Relaxed structures from a DFT study of the reaction O-W(NtBu)2(NMe2)* + N2H4 → O-W(NtBu)2(NHNH2)* + HNMe2 (co-reactant's ligand exchange; following O-H* + W(NtBu)2(NMe2)2 → O-W(NtBu)2(NMe2)* + HNMe2; the grafted W is bonded to one O of the surface) on α-cristobalite SiO2(101) with 4.9 single silanols per nm²

They can include metastable forms, forms that only their symmetry keeps from distorting, and reference structures, such as a clean host or a free molecule. Many lattices were held, and may come from another functional. Learned potentials proposed many of the starting structures, and made any amorphous part.

A slab (8 C, 36 H, 4 N, 64 O, 32 Si and 1 W atoms), relaxed in r2SCAN+rVV10 with the first 40 atoms held:
145
Lattice="12.8567 0 0 -2.0524 12.6918 0 0 0 27.5" pbc="T T F"
H 7.08 2.814 6
H 3.353 5.987 6
H -0.375 9.16 6
H 8.755 12.333 6
H 1.73 0.184 6.474
H 10.859 3.357 6.474
H 7.132 6.53 6.474
H 3.405 9.703 6.474
O 5.86 1.102 7.332
O 2.133 4.275 7.332
O 11.262 7.448 7.332
O 7.535 10.621 7.332
Si 6.589 2.542 7.355
Si 2.862 5.715 7.355
Si -0.866 8.888 7.355
Si 8.264 12.061 7.355
Si 2.254 0.294 7.843
O 9.266 0.518 7.774
Si 11.383 3.467 7.843
O 5.539 3.691 7.774
Si 7.656 6.64 7.843
O 1.812 6.864 7.774
Si 3.929 9.813 7.843
O 10.942 10.037 7.774
O 0 2.816 7.898
O 9.129 5.989 7.898
O 5.402 9.162 7.898
O 1.675 12.335 7.898
Si 5.232 0.017 8.345
O 2.383 1.84 8.29
Si 1.505 3.19 8.345
O 11.512 5.013 8.29
Si 10.634 6.363 8.345
O 7.785 8.186 8.29
Si 6.907 9.536 8.345
O 4.058 11.358 8.29
O 7.806 2.577 8.414
O 4.078 5.75 8.414
O 0.351 8.923 8.414
O 9.48 12.096 8.414
Si 10.776 11.239 8.844
Si 9.108 1.718 8.855
O 10.408 2.677 8.866
Si 5.377 4.893 8.857
O 6.682 5.847 8.867
Si 1.648 8.065 8.85
O 2.954 9.018 8.868
O -0.772 12.188 8.869
O 5.258 0.664 9.828
O 1.545 3.838 9.818
O 10.649 6.99 9.834
O 6.955 10.158 9.832
O 1.428 7.486 10.342
O 10.528 10.662 10.33
O 8.945 1.126 10.351
O 5.181 4.336 10.362
O 0.135 2.114 11.205
O 1.844 11.615 11.198
Si 4.634 0.367 11.286
Si 0.893 3.546 11.257
O 9.248 5.316 11.294
Si 10.027 6.736 11.3
O 5.545 8.469 11.27
Si 6.336 9.884 11.291
O -0.147 4.725 11.618
O 5.305 11.075 11.645
O 3.593 1.532 11.694
O 9.018 7.939 11.673
Si -1.747 10.838 11.825
Si 9.447 1.324 11.881
Si 5.685 4.499 11.895
Si 1.96 7.642 11.862
O -0.282 10.168 11.907
O 3.439 7.021 12.005
O 10.926 0.717 12.12
O 7.158 3.871 12.083
O -1.588 12.393 12.236
O 9.548 2.887 12.266
O 5.794 6.049 12.346
O 2.086 9.2 12.293
Si 1.235 10.572 12.278
O 5.812 0.375 12.397
Si 12.48 1.078 12.351
O 2.06 3.565 12.372
Si 8.694 4.253 12.392
O 11.216 6.748 12.397
Si 4.96 7.43 12.373
O 7.5 9.908 12.411
O 8.408 0.528 12.834
Si 3.367 2.709 12.791
O 4.659 3.683 12.845
Si -0.341 5.86 12.76
O 0.947 6.838 12.834
Si 8.839 9.085 12.811
O 10.116 10.081 12.849
Si 5.087 12.217 12.766
O 1.313 11.299 13.71
O -0.13 1.764 13.812
O 8.814 4.874 13.887
O 5.135 8.068 13.86
H 4.956 9.01 13.984
H 0.792 1.748 14.118
O 2.972 2.115 14.247
H 9.704 5.058 14.213
O -0.655 5.153 14.192
O 4.865 11.437 14.182
H -0.381 4.232 14.287
O 8.731 8.476 14.304
H 7.974 7.911 14.493
H 3.573 1.516 14.751
H 4.232 11.832 14.797
H 5.696 2.543 15.074
H 6.932 1.274 15.174
H 2.733 7.915 15.17
H 11.083 10.709 15.627
W 1.362 11.59 15.583
C 6.281 1.927 15.762
N 4.433 0.33 15.927
H 1.128 7.623 15.866
C 2.186 7.758 16.103
N -0.408 12.051 16.221
H 6.927 2.592 16.342
H 4.415 9.375 16.413
N 1.85 10.123 16.406
H 1.372 0.281 16.538
N -1.449 11.113 16.504
H 2.56 6.841 16.567
C 5.375 1.125 16.703
H 3.926 2.731 16.919
C 2.384 8.949 17.047
H 4.755 12.208 17.016
H -1.057 10.355 17.057
C 3.874 9.151 17.335
C 6.214 0.222 17.605
C 4.539 2.088 17.556
H 4.299 8.242 17.769
H 4.024 9.976 18.035
H 6.902 0.822 18.206
H 3.882 1.527 18.226
H 5.195 2.722 18.159
H 0.561 8.549 18.157
H 3.515 12.342 18.276
C 1.621 8.723 18.356
H 2.02 7.849 18.877
H 1.717 9.593 19.011
